compound & symmetry & case & functional & remark & result \\
\hline
Sc$_9$Hf$_4$Al$_7$C$_{16}$ & No. 160 & - & r²SCAN & - & volume per atom 12.3 A^3/atom \\
Ta$_3$Se$_2$ & No. 139 & - & r2SCAN+D4 & - & modulus of elasticity in shear 42 GPa; modulus of elasticity 105 GPa \\
BaMnO2 & P3121 & (0001) surface & the study of adsorption in HSE06+D4 (starting from r2SCAN's structures) & - & E$_{ads}$(H) from HSE06+D4 -0.93 eV \\
MgCuSn$_2$SiAs$_5$ & No. 1 & neutral vacant Cu site, Cu-rich & r²SCAN & - & formation enthalpy 0.84 eV \\
(001)-oriented Mg$_2$ZrSn$_2$Se$_8$ surface & No. 19 & - & r²SCAN & - & ionization potential (IP) 6.09 eV \\
Y$_3$Ni & No. 63 & - & r²SCAN & - & crystallographic density D$_x$ 5.02 g/cc; decomposition energy ΔE$_d$ (compound minus competing phases) 25 meV per atom; atomization energy per atom 4.43 eV atom⁻¹; density of states at the Fermi energy 0.98 per eV per atom \\
ZnNiMnO$_4$ & No. 91 & - & r2SCAN+U & - & crystallographic density D$_x$ 5.69 g/cc; decomposition energy ΔE$_d$ (compound minus competing phases) -41 meV per atom \\
Pt$_5$Si$_4$ & No. 11 & - & r²SCAN & - & bulk modulus K 184 GPa \\
CuGe$_7$V$_8$O$_{32}$ & No. 8 & - & HSE06 & - & ΔE$_f$ -2.05 eV atom⁻¹ \\
Ni$_5$CuP$_4$ & No. 119 & - & r²SCAN & - & modulus of elasticity in shear 46 GPa; modulus of elasticity 125 GPa \\
LaRhPdP & Cmcm & - & r²SCAN & - & crystallographic density D$_x$ 8.34 g/cc; decomposition energy ΔE$_d$ (compound minus competing phases) 27 meV per atom; atomization energy per atom 5.37 eV atom⁻¹; density of states at the Fermi energy 0.63 per eV per atom \\
Ga$_2$Al$_2$Ge$_4$TeSe$_3$ & No. 160 & start: r²SCAN & G0W0 from r2SCAN & - & minimum over k of E$_c$(k) − E$_v$(k) in r2SCAN-based G0W0 1.38 eV; lowest direct bandgap relative to the fundamental bandgap (one-shot GW from r2SCAN) 0.00 eV \\
Sc$_5$Os$_4$In & No. 83 & - & r²SCAN & - & volume per atom 17.4 A^3/atom \\
ordered Mg$_{0.5}$Zn$_{0.5}$S & No. 156 & - & r2SCAN+U, scaled to measurement & - & E$_{em}$(Mn²⁺) from r²SCAN+U 1.89 eV \\
Cs$_7$Ca$_2$H$_{11}$ & No. 139 & - & G0W0 from r2SCAN (with r2SCAN's spin-orbit coupling added) & - & computed direct QP gap (G₀W₀+SOC) 4.86 eV \\
BaScPt$_3$ & No. 164 & - & r2SCAN+rVV10 & - & crystallographic density D$_x$ 12.10 g/cc; decomposition energy ΔE$_d$ (compound minus competing phases) 170 meV per atom; atomization energy per atom 5.86 eV atom⁻¹; density of states at the Fermi energy 0.62 per eV per atom \\
Sr5Si2N6 & C2/c & (112) surface & r²SCAN & - & surface formation energy 1.02 J m-2 \\
ZnIn2SnP4 & I-42m & - & r²SCAN & - & net magnetization 0.00 μB/atom \\
Ni$_{10}$Mn$_3$O$_{16}$ & No. 12 & - & r2SCAN+U & - & crystallographic density D$_x$ 5.83 g/cc; decomposition energy ΔE$_d$ (compound minus competing phases) 24 meV per atom \\
LiBeVO4 & R3 & - & r²SCAN & - & modulus of elasticity in shear 43 GPa; modulus of elasticity 111 GPa \\
(120)-oriented MnSn$_3$O$_8$ surface & No. 47 & - & r2SCAN+rVV10 & - & surface formation energy 1.59 J m-2 \\
(001)-oriented Zr$_2$N$_2$Te surface & No. 139 & - & r2SCAN+rVV10 & - & surface formation energy 0.78 J m-2 \\
V$_3$(PO$_4$)$_2$ & No. 53 & - & r2SCAN+U & the magnetic order is undecided & maximum local moment m$_{max}$ 2.20 μ_B; saturation magnetization 0.00 T; E(lowest non-FM order) − E(FM) -212 meV per magnetic atom \\
CdBeTe$_2$ & No. 26 & - & HSE06 with spin-orbit coupling where it matters, averaged at 300 K & - & average hole effective mass (HSE06) 0.40 mₑ \\
Cs3TaTe4 & Pnma & (101) surface & r2SCAN+rVV10 & - & surface formation energy 0.26 J m-2 \\
Ba$_2$Ti$_3$O$_8$ & No. 65 & - & r²SCAN & - & volume per atom 12.3 A^3/atom \\
TlAg2Zn2(AsO4)3 & C2/c & - & r²SCAN & - & crystallographic density D$_x$ 6.39 g/cc; decomposition energy ΔE$_d$ (compound minus competing phases) -17 meV per atom; atomization energy per atom 3.89 eV atom⁻¹ \\
Cs$_2$PtTe$_2$S & No. 1 & - & r2SCAN+rVV10 & - & crystallographic density D$_x$ 5.83 g/cc; decomposition energy ΔE$_d$ (compound minus competing phases) 28 meV per atom; atomization energy per atom 3.54 eV atom⁻¹ \\
Hf$_4$ReOs$_3$ & No. 229 & O at an interstitial site & BEEF-vdW & - & O binding energy (one added atom) 1.49 eV; partial atomic volume of a single added O atom 8.9 Å3; change in total magnetic moment of the cell on adding one O atom 0.00 μ_B \\
BaYZr3Os2SnS & P4/nmm & - & r²SCAN & - & bulk modulus K 88 GPa \\
PdBi$_3$ & No. 13 & - & r²SCAN & - & modulus of elasticity in shear 15 GPa; modulus of elasticity 42 GPa \\
ordered Zr$_{0.8}$Ti$_{0.2}$C & No. 166 & - & PBEsol & - & bulk modulus K 240 GPa \\